{"compound": "InGaZnO₄ (amorphous)", "system": "O atom (bonded to 2 In, 1 Ga and 1 Zn; 3.19 Å from the defect) at an O vacancy (charge 0; the missing O was bonded to 1 In and 3 Ga; nearest metals Ga at 1.8 Å, Ga at 2.3 Å, Ga at 2.3 Å, In at 2.4 Å and Ga at 3.6 Å)", "method": "r²SCAN", "remark": "not checked against measurements; a learned potential made the glass; it may ionize in a larger cell; with the core hole its sign may differ", "initial-state O 1s binding energy relative to the average for oxygen in the defect-free film [eV]": 0.22, "defect-induced initial-state shift in the O 1s binding energy of the same atom [eV]": 0.11}